First-principles data

[M06] AgCdNaSSe (#156), uniaxially strained by +3% along [1-100]: calculated min. direct gap = 1.423 eV
[MACE-MPA-0 (machine-learned potential)] FeSi-type AlPt, uniaxially strained by +0.5% along [110]: volume per atom = 14.7 Å3/atom
[HSE06 hybrid DFT] ReS4Ti (#164), P = 3 GPa: calculated band gap = 0.00 eV
[PET-OMAD-S (machine-learned potential)] PdSeSnTe3 (#156): incompressibility = 62 GPa
[HSE06+D3] GaIn3SSe3 (#8), biaxially strained by -1% in the (100) plane: calculated band gap = 1.69 eV
[DFT (PBEsol)] CsFeH6RbZn (#156): G_VRH = 15.93 GPa, Young's modulus (Voigt–Reuss–Hill average) = 40.14 GPa, elastic constant C11 = 40.34 GPa, elastic constant C12 = 17.35 GPa, elastic constant C13 = 0.97 GPa
[vdW-DF3-opt1] Au2In2Sb (#164), biaxially strained by -2% in the (0001) plane: volume per atom = 23.8 Å3/atom
[HSE06 hybrid DFT] AsF5Fr2O (#107) (remark: doubtful): reciprocal of the direction-averaged inverse hole effective mass = 2.858 m_0
[DFT (PBEsol)] CrTa3Zr2 (#166): E_f = 0.04 eV per atom
[MACE-MPA-0 (machine-learned potential)] half-Heusler PtSnTi: E_f = -0.84 eV per atom
[HSE06 hybrid DFT] Ga3Lu (#221): D(E) averaged from about 0.4 eV below to about 0.4 eV above E_F = 0.364 states/eV per atom
[DFT (PBEsol)] NaMgBiI6 (P312): E_f = -1.02 eV per atom
[DFT-LDA] AlCrHfRu (#216), noncollinear tetrahedral spin configuration: calculated band gap = 0.00 eV
[DFT (PBEsol)] CrLi3O8 (#121): highest spin moment of any atom = 1.042 Bohr magnetons, magnetocrystalline anisotropy energy (positive for an easy axis) = 0.001 meV per atom, magnetocrystalline anisotropy energy per unit volume (positive values favor an easy axis) = 0.013 MJ/m³, orbital moment of the most magnetic element = -0.024 Bohr magnetons
[N12-SX] Ir7In (Fm-3m) (remark: doubtful): D(E) averaged from about 0.2 eV below to about 0.2 eV above E_F = 0.657 states/eV per atom
[PET-OMat-S (machine-learned potential)] AlBr6Ti (#148): incompressibility = 27 GPa
[r2SCAN meta-GGA] Ta2TiSiC4 (P3m1), P3m1 order with 10% unlike pairs: density ρ = 7.806 g/cm³, mean nearest-neighbour (NN) spacing = 1.995 angstrom, length of lattice vector a = 3.288 angstrom, length of lattice vector c = 22.08 angstrom
[r2SCAN meta-GGA] La5Nb2O12 (#12), uniaxially strained by +0.75% along [100]: calculated band gap = 0.00 eV
[EAM (force field)] Al3CuNiPtZr3 (#174): volume per atom = 17.2 Å3/atom
[HSE06 hybrid DFT] RuPtNi4Si6 (Pmm2): D(E) averaged from about 0.4 eV below to about 0.4 eV above E_F = 0.159 states/eV per atom
[r2SCAN meta-GGA] Ag2MgS4Sn (#111): calculated min. direct gap = 0.938 eV
[r2SCAN meta-GGA] Gd2CN2O2 (P-3m1), +1.6% biaxial strain in the (0001) plane, other dimensions held: highest spin moment of any atom = 6.755 Bohr magnetons, energy relative to the unstrained structure = 5.351 meV per atom, average of the two in-plane principal stresses (tension taken as positive) = 4.018 GPa
[DFT-LDA] AlCd2LiTe4 (#121): reciprocal of the direction-averaged inverse hole effective mass = 0.290 m_0
[evGW0@r2SCAN] F8GaNb (#65): photon energy at which the absorption coefficient reaches 10 μm⁻¹ = 9.438 eV, optical reflectance for 589 nm light = 3.713 %, optical constant n at 589 nm = 1.477, optical extinction coefficient at a wavelength of 589 nm = 0.000, optical constant n at 193 nm = 1.558, optical extinction coefficient at a wavelength of 193 nm = 0.000